First-principles data

Formula & Symmetry & Case & Functional & Remark & Result \\
\hline
Al diffusion along the Σ7 (21-30)[0001] symmetric tilt grain boundary in hcp Ru & - & - & RPBE & the same calculation in r2SCAN missed its lab check & Q = E$_f$ + E$_m$ along [0001] (E$_f$ = 0 if no defect must form) 2.34 eV; Q = E$_f$ + E$_m$ along [4$\bar{5}$10] (E$_f$ = 0 if no defect must form) 3.20 eV \\
PdSi & Pnma & MnP-type, b < a < c, uniaxial tension along [100], all other stress components relaxed & DFT-r2SCAN & - & transverse strain perpendicular to the loading direction and to [010] at 1% tensile strain 0.0 %; transverse strain perpendicular to the loading direction and to [010] at 2.5% tensile strain 0.0 %; transverse strain perpendicular to the loading direction and to [010] at 5% tensile strain 0.4 %; transverse strain perpendicular to the loading direction and to [010] at 7.5% tensile strain 0.4 %; transverse strain perpendicular to the loading direction and to [010] at 10% tensile strain 0.7 %; transverse strain perpendicular to the loading direction and to [010] at 12.5% tensile strain 0.6 % \\
amorphous-phase Ni$_{36}$Al$_{24}$C$_{40}$ & - & generated by melt quenching & LDA on PBEsol geometries & some light atoms bonded to each other; not fully relaxed; a learned potential made the glass & g(E$_F$) 0.31 states/(eV atom) \\
amorphous oxide of In and Zn in the atomic ratio 5:1 & - & In atom (bonded to 5 O; to 4 O without the defect; 2.94 Å from the defect) at interstitial H (charge -1; as a hydroxyl; nearest metals In at 2.7 Å, In at 2.7 Å, In at 2.9 Å, In at 3.3 Å and In at 3.3 Å) & HSE06 on r2SCAN geometries & such values missed their lab check, which had only other elements; a learned potential made the glass; metals trap two of the electrons, and in HSE06 such forms are almost never as stable as charge +1; includes a lasting rearrangement of the glass & ¹¹⁵In quadrupole coupling C_Q (eQV_zz/h) -248 MHz \\
hexagonal La$_2$O$_3$ & - & Zr$_{\mathrm{La}}$–F$_{\mathrm{O}}$ center, charge -1, spin 1/2, on the O site with 6 La at a mean 2.73 Å, about C1 symmetry, nucleus: La with 7 O at 2.40 to 3.01 Å, 3.74 Å from the atom with the most spin & DFT-HSE06 & the cell is far too small for this state & net unpaired spin inside the atomic Voronoi polyhedron 0.109 electrons; s-orbital spin population in the atom's PAW sphere 0.001 electrons; N$_p$↑ − N$_p$↓ in the atom's PAW sphere 0.005 electrons; N$_d$↑ − N$_d$↓ in the atom's PAW sphere 0.041 electrons; f-electron spin density integrated over the atomic PAW sphere 0.010 electrons \\
α-cristobalite SiO2(101) with 4.9 single silanols per nm² & - & reaction O-InMe2* + N2O → O-InMe(OMe)* + N2 (oxidant's insertion; following O-H* + InMe3 → O-InMe2* + CH4; the grafted In is bonded to one O and one OH of the surface), 1.63 nm² cell & rev-vdW-DF2//r2SCAN+rVV10 & not checked against measurements & activation energy E$_a$ measured from the adsorbed state 1.89 eV; transition-state energy relative to the separated reactants 1.68 eV; ΔE‡_rev (adsorbed products → TS) 4.28 eV; overall energy barrier including desorption (largest rise from any state to a subsequent one) 1.89 eV \\
Si(110) covered with hydrogen except at the reacting site & - & band of the antisymmetric deformation of GeH3 bonded to Si (mixed with the antisymmetric deformation of GeH3 bonded to Ge; 2 modes per cell) at the reacting site after the step Ge2H6(g) → GeH3* + GeH3* (at two bonded surface atoms (bare Si and bare Ge)), simulation cell of 1.3 nm² & r2SCAN+rVV10 & not checked against measurements; the product may have lower forms & IR intensity per cell with the field normal to the surface 3.3 km/mol \\
breaking of the Si-N bond of the SiN_x model cluster Si(NH$_2$)$_3$-NHSiH$_3$ by the H$_3$PO$_4$/H$_3$O⁺ pair in water & - & 1 M pre-complexed etchant, +3 explicit H2O, associative route & ωB97M-V/C-PCM//B3LYP-D4 & this method missed its lab check & reactant-complex free energy at 25 °C, referenced to the free reactants -30.1 kJ/mol; G$_{rel}$ of the 1st TS (forming Si–O bond, 25 °C, zero at separated reactants) -22.7 kJ/mol; Gibbs free energy of the first intermediate (adduct) relative to the separated reactants at 25 °C -98.2 kJ/mol; relative free energy of the second transition structure (H transfer) at 25 °C, with the sum of the isolated reactants set to zero -67.2 kJ/mol; free energy of intermediate 2 (an adduct) with respect to the isolated reactants at 25 °C -85.1 kJ/mol; G(TS3, Si-O forming) − G(separated reactants) at 25 °C -65.7 kJ/mol \\